Calculated properties

[DFT-r2SCAN] O vacancy with added N near the amorphous SiO₂/amorphous InGaZnO₄ interface (model 2), 6.6 Å into the amorphous InGaZnO4 from interface 1 (remark: one site in one model; a nearby site is lower; a lower state of another sort isn't counted; includes a wider rearrangement of the stack; not checked against measurements): energy gain on capture of a free N atom (positive if bound) without change of the charge state +1 = 4.55 eV
[DFT-HSE06] an O vacancy with added N near the interface of amorphous Al2O3 on amorphous InGaZnO4, 1.4 Å into the amorphous Al2O3 from interface 2 (remark: one site in one model; a nearby site is lower; a lower state of another sort isn't counted; a lower structure may be missing; not checked against measurements): energy gain on capture of a free N atom (positive if bound) without change of the charge state +2 = 0.95 eV, E_b(N) at E_F = E_C of a-InGaZnO₄ (vs. free N atom, E_b > 0 means bound) = 4.61 eV